DFT results

4H-carborundum (P6$_3$mc), Si-site Ga paired with C-site S, 4H polytype, charge 0, spin 1/2, on the hexagonal site of C and the hexagonal site of Si, about C1 symmetry, nucleus: S with 3 Si at 2.16 to 2.19 Å and 1 Ga at 2.28 Å, part of the defect, 2.19 Å from the atom with the most spin by PBEsol on HSE06 geometries (remark: may not be the lowest state of this charge; the cell is far too small for this state; sensitive to the k-mesh; the isotropic part lacks core polarization) -> isotropic ³³S hyperfine coupling a 56.5 MHz, axial ³³S hyperfine coupling b (A∥ = a + 2b) 1.28 MHz
Sc in place of one Ta atom 3.7 Å below the N-terminated ε-TaN(10-11) surface by BEEF-vdW on rescaled rev-vdW-DF2 geometries (remark: the same calculation in rev-vdW-DF2 missed its lab check on pure metals) -> substitution energy (Sc taken from solid Sc, Ta returned to solid Ta) -1.31 eV
cubic diindium trioxide, In-site Tc, charge +1, spin 3/2, on the In site with 6 O at a mean 2.18 Å, about S6 symmetry, nucleus: In with 6 O at 2.12 to 2.27 Å, 3.35 Å from the atom with the most spin, mean of 6 alike by PBEsol on HSE06 geometries (remark: the isotropic part lacks core polarization) -> isotropic ¹¹⁵In hyperfine coupling a 115 MHz, axial ¹¹⁵In hyperfine coupling b (A∥ = a + 2b) 2.33 MHz
β-Si$_3$N$_4$(0001) covered with NH$_2$ (6.0 nm⁻²) and NH (6.0 nm⁻²), band of the antisymmetric Si-N stretch of NH bonded to two Si (one mode per cell) at the reacting site before the step N-H* + Hf(NEtMe)4 → N-Hf(NEtMe)3* + HNEtMe, 1.5 nm² supercell by PBEsol (remark: not checked against measurements; less sure, as it couples to atoms that were held) -> infrared intensity (per cell, field normal to the surface) 2.9 km/mol
ML SnS (SnS structure), at -2% strain along the armchair axis with the other axis held, in a form that is relaxed from a start with the two planes slid opposite ways, and the metals close together between the chalcogens, on the polar form's lattice by r2SCAN (remark: not checked against measurements) -> energy relative to the polar form 371.76 meV per 4-atom cell
ordinary C-C bond with 2 additional hydrogen atoms close to the interface between SiO$_2$ and the polar surfaces of 4H-SiC, model 4, 1.1 Å deep in 4H-SiC, interface 1, Si-face (0001) 4H-SiC/SiO$_2$ by HISS (remark: one site in one model; the passivant doesn't stay bonded at the defect; its depth differs with its charge; not checked against measurements) -> binding energy (positive if bound) relative to 2 free H atoms (Fermi level at the VBM of 4H-SiC) 6.26 eV
monoclinic hafnium(IV) oxide, Hf-site Zr paired with a vacancy on the O sublattice, charge -1, spin 1/2, on the O site with 4 Hf at a mean 2.20 Å, about C1 symmetry, nucleus: Hf with 7 O at 2.05 to 2.26 Å, 3.41 Å from the atom with the most spin by PBEsol on HSE06 geometries (remark: hardly checked against measurements for such a metal; the orbital term is left out, and may be large; the isotropic part lacks core polarization) -> isotropic ¹⁷⁷Hf hyperfine coupling a 9.04 MHz, axial ¹⁷⁷Hf hyperfine coupling b (A∥ = a + 2b) -0.23 MHz
WH$_3$Cl$_3$ + H$_2$ → WH$_4$Cl$_2$ + HCl (gas-phase protonolysis) by PW6B95-D3(BJ)//ωB97X-D3(BJ) (remark: the same calculation in ωB97M-V missed its lab check on activation energies; a lower saddle may exist) -> activation enthalpy at 298 K (from separated reactants, singlet path) 126.5 kJ/mol
amorphous gallium-zinc oxide (1:1 Ga:Zn), O atom (bonded to 2 Ga and 1 Zn; to 2 Ga and 2 Zn without the defect; 2.52 Å from the defect) at interstitial H (charge -1; as H on metal; nearest metals Zn at 1.6 Å, Zn at 2.2 Å, Zn at 2.4 Å, Zn at 2.8 Å and Ga at 2.8 Å) by LAK on r²SCAN geometries (remark: such values missed their lab check; a learned potential made the glass; usually not the lowest form at this charge; includes a lasting rearrangement of the glass) -> quadrupole coupling C_Q of ¹⁷O 5.30 MHz
crystalline AgCl (Fm-3m), etch reaction AgCl(s) + CO(g) → AgCl(CO)(g) by r²SCAN+rVV10 -> overall reaction energy per atom removed 1.04 eV
HfC (Fm-3m), Al on C's site by PBEsol on r²SCAN geometries (remark: not checked against measurements) -> solution energy (against bulk Al and diamond) 4.79 eV
alpha-quartz silicon(IV) oxide (P3$_2$21), O-site C paired with a Li interstitial defect, charge 0, spin 1/2, about C1 symmetry, nucleus: C with 3 Si at 1.83 to 1.86 Å, part of the defect and with the most spin by PBEsol on HSE06 geometries -> isotropic ¹³C hyperfine coupling a 51.1 MHz, axial ¹³C hyperfine coupling b (A∥ = a + 2b) 65.2 MHz, net spin on the atom (in its Voronoi cell) 0.773 electrons
amorphous InGaZnO_x (In/Ga/Zn molar ratio 1/3/6), O atom (bonded to 1 In, 1 Ga and 1 Zn; 2.74 Å from the defect) at an O vacancy holding two H (charge +2; as one H on metal and a hydroxyl; the missing O was bonded to 1 Ga and 3 Zn; nearest metals Ga at 1.6 Å, Zn at 2.1 Å, Zn at 2.1 Å, Zn at 2.6 Å and In at 3.4 Å) by r2SCAN (remark: not checked against measurements; a learned potential made the glass; without the cell's charged background, about 0.2 eV higher per unit of positive charge; with the core hole its sign may differ) -> initial-state O 1s binding-energy shift (relative to its element's mean in the defect-free film) -0.20 eV, initial-state O 1s binding-energy shift (relative to the same atom without the defect) -0.15 eV
anatase TiO2 with 4 P for Ti and 1 Ti vacancy in 16 formula units, lowest arrangement found, stress-free, space group P1 by r²SCAN+rVV10 (remark: not checked against measurements) -> effective coordination number of P 3.9, largest displacement of P from its ideal site 1.11 Å, largest displacement of O from its ideal site 1.25 Å
Al3Zr (I4/mmm), free-standing 5.38 nm thick (001) film, D023 structure, 37 atomic layers, both faces Al-terminated and cut 2.14 Å above the next Al/Zr layer, 300 K, current along [110] by PBEsol + non-self-consistent spin-orbit coupling on rescaled r²SCAN geometries (remark: not checked against measurements) -> ballistic conductance per width (Fermi level shifted by -0.2 eV) 28.1 G₀/nm, ballistic conductance per width (Fermi level shifted by -0.1 eV) 29.3 G₀/nm, ballistic conductance per width (Fermi level shifted by +0.1 eV) 31.2 G₀/nm, ballistic conductance per width (Fermi level shifted by +0.2 eV) 31.9 G₀/nm
Mg monomer at an A step (square microfacet) on Ru(0001) by RPBE (remark: the same calculation in r2SCAN+rVV10 missed its lab check on barriers) -> hopping barrier on the upper terrace 0.059 eV, hopping barrier along the step's foot 0.277 eV, barrier for descending the step by a hop, from its upper edge 0.229 eV, Ehrlich-Schwoebel barrier by a hop (descent saddle less terrace saddle) 0.393 eV